* the gas-phase reaction Si(nPr)(OMe)3 + H2O → Si(nPr)(OH)(OMe)2 + MeOH: r2SCAN-D4//PBE0-D3(BJ) (remark: not checked against measurements) reaction enthalpy at 298 K 0.4 kJ mol⁻¹